Computed values

Task: estimate the DFT-r2SCAN result for cubic NiIr₅S₈ (F4̄3m, No. 216).
Answer: nickel 3d density of states at the Fermi energy per eV per nickel atom 0.80, iridium 5d density of states at the Fermi energy per eV per iridium atom 0.72 and sulfur 3p density of states at the Fermi energy per eV per sulfur atom 0.32

Q: What does DFT-r2SCAN give for monoclinic Y₂Ir₃Al₉ (C2/c, No. 15)?
A: The yttrium 4d density of states at the Fermi energy per eV per yttrium atom is 0.58, the iridium 5d density of states at the Fermi energy per eV per iridium atom is 0.27 and the aluminum 3p density of states at the Fermi energy per eV per aluminum atom is 0.20.

Task: estimate the DFT-r2SCAN result for orthorhombic TiIr₂Al₈ (Immm, No. 71).
Answer: titanium 3d density of states at the Fermi energy per eV per titanium atom 0.99, iridium 5d density of states at the Fermi energy per eV per iridium atom 0.21 and aluminum 3p density of states at the Fermi energy per eV per aluminum atom 0.14

Task: estimate the r²SCAN+rVV10 result for KAg2AmTe4 (I4mm).
Answer: silver 4d density of states at the Fermi energy per eV per silver atom 0.046, americium 6d density of states at the Fermi energy per eV per americium atom 0.096, americium 5f density of states at the Fermi energy per eV per americium atom 2.24, tellurium 5s density of states at the Fermi energy per eV per tellurium atom 0.015 and tellurium 5p density of states at the Fermi energy per eV per tellurium atom 0.30

Q: What does DFT-r2SCAN give for cubic MgCu₄Bi (F4̄3m, No. 216)?
A: The copper 3d density of states at the Fermi energy per eV per copper atom is 0.066, the bismuth 6s density of states at the Fermi energy per eV per bismuth atom is 0.082 and the bismuth 6p density of states at the Fermi energy per eV per bismuth atom is 0.35.

Task: estimate the DFT-r2SCAN result for La2YPdPt2Sn3 (Amm2).
Answer: lanthanum 5d density of states at the Fermi energy per eV per lanthanum atom 0.39, lanthanum 4f density of states at the Fermi energy per eV per lanthanum atom 0.045, yttrium 4d density of states at the Fermi energy per eV per yttrium atom 0.37, palladium 4d density of states at the Fermi energy per eV per palladium atom 0.17, platinum 5d density of states at the Fermi energy per eV per platinum atom 0.13 and tin 5s density of states at the Fermi energy per eV per tin atom 0.049

Task: estimate the DFT-r2SCAN result for rhombohedral RbIr(PO₄)₂ (R3̄, No. 148).
Answer: iridium 5d density of states at the Fermi energy per eV per iridium atom 1.24, phosphorus 3p density of states at the Fermi energy per eV per phosphorus atom 0.015 and oxygen 2p density of states at the Fermi energy per eV per oxygen atom 0.14

Task: estimate the r²SCAN+rVV10 result for La9CSb5O4 (P4/n).
Answer: lanthanum 5d density of states at the Fermi energy per eV per lanthanum atom 0.091, lanthanum 4f density of states at the Fermi energy per eV per lanthanum atom 0.020, carbon 2p density of states at the Fermi energy per eV per carbon atom 0.47, antimony 5s density of states at the Fermi energy per eV per antimony atom 0.001, antimony 5p density of states at the Fermi energy per eV per antimony atom 0.082 and oxygen 2p density of states at the Fermi energy per eV per oxygen atom 0.012

Q: What does r²SCAN+rVV10 give for orthorhombic La₅P₄Te (Immm, No. 71)?
A: The lanthanum 5d density of states at the Fermi energy per eV per lanthanum atom is 0.35, the lanthanum 4f density of states at the Fermi energy per eV per lanthanum atom is 0.039, the phosphorus 3p density of states at the Fermi energy per eV per phosphorus atom is 0.053, the tellurium 5s density of states at the Fermi energy per eV per tellurium atom is 0.001 and the tellurium 5p density of states at the Fermi energy per eV per tellurium atom is 0.037.

Task: estimate the DFT-r2SCAN result for orthorhombic WCrNiIr (Pmmm, No. 47).
Answer: tungsten 5d density of states at the Fermi energy per eV per tungsten atom 0.40, chromium 3d density of states at the Fermi energy per eV per chromium atom 0.62, nickel 3d density of states at the Fermi energy per eV per nickel atom 0.30 and iridium 5d density of states at the Fermi energy per eV per iridium atom 0.33

Task: estimate the DFT-r2SCAN result for tetragonal Ca₂Pd₄Sn₃Sb (P4̄m2, No. 115).
Answer: calcium 3d density of states at the Fermi energy per eV per calcium atom 0.34, palladium 4d density of states at the Fermi energy per eV per palladium atom 0.24, tin 5s density of states at the Fermi energy per eV per tin atom 0.065, tin 5p density of states at the Fermi energy per eV per tin atom 0.55, antimony 5s density of states at the Fermi energy per eV per antimony atom 0.061 and antimony 5p density of states at the Fermi energy per eV per antimony atom 0.34

Task: estimate the DFT-r2SCAN result for hexagonal CaY₂Si₆ (P6/mmm, No. 191).
Answer: calcium 3d density of states at the Fermi energy per eV per calcium atom 0.27, yttrium 4d density of states at the Fermi energy per eV per yttrium atom 0.53 and silicon 3p density of states at the Fermi energy per eV per silicon atom 0.32

Q: What does r²SCAN+rVV10 give for orthorhombic Y₂Te₅ (Cmcm, No. 63)?
A: The yttrium 4d density of states at the Fermi energy per eV per yttrium atom is 0.041, the tellurium 5s density of states at the Fermi energy per eV per tellurium atom is 0.013 and the tellurium 5p density of states at the Fermi energy per eV per tellurium atom is 0.18.

Task: estimate the DFT-r2SCAN result for rhombohedral Y₆Al₇ (R3̄m, No. 166).
Answer: yttrium 4d density of states at the Fermi energy per eV per yttrium atom 0.86 and aluminum 3p density of states at the Fermi energy per eV per aluminum atom 0.27

Task: estimate the DFT-r2SCAN result for hexagonal Zr₂Ta₃Rh (P6₃/mmc, No. 194).
Answer: zirconium 4d density of states at the Fermi energy per eV per zirconium atom 0.51, tantalum 5d density of states at the Fermi energy per eV per tantalum atom 0.55 and rhodium 4d density of states at the Fermi energy per eV per rhodium atom 0.38

Task: estimate the DFT-r2SCAN result for triclinic La₁₃Al₂ (P1̄, No. 2).
Answer: lanthanum 5d density of states at the Fermi energy per eV per lanthanum atom 0.97, lanthanum 4f density of states at the Fermi energy per eV per lanthanum atom 0.11 and aluminum 3p density of states at the Fermi energy per eV per aluminum atom 0.41